DFT results

| compound | system | functional | remark | result |
|---|---|---|---|---|
| fcc Cu | diffusion of the Au_Cu-V_Cu complex, path: the lowest for long-range travel | r2SCAN meta-GGA | a rival form or path lies close; the same calculation in PBEsol missed its lab check | lowest principal component of the activation elastic dipole tensor, transition state minus the orientation average of the ground state (positive if the crystal expands) -3.0 eV; intermediate principal value of the saddle-point elastic dipole tensor relative to the orientation-averaged ground state (positive = expansive) 0.8 eV; maximum eigenvalue of the elastic dipole difference P_saddle − ⟨Pgs⟩, with ⟨ ⟩ the average over orientations (positive = expansive) 5.4 eV |
| Ga-As bond breaking by acid hydrolysis (H3O⁺, aqueous) in the Ga(OH)2(H2O)-AsH2 cluster model of GaAs | 2 additional explicit water molecules, 1 M etchant, hydrolysis | r²SCAN-D4/SMD//B3LYP-D4 | this method missed its lab check; the change with temperature is unreliable; the metal has fewer neighbors than in many solids, so may react far more easily than its film; the metal may hold too few waters; ωB97M-V's barriers on metals are below measured ones | log10 k (Eyring, per bond, k in s⁻¹, 80 °C, 1 M etchant) 3.9; log10 k (Eyring, per bond, k in s⁻¹, 160 °C, 1 M etchant) 5.6 |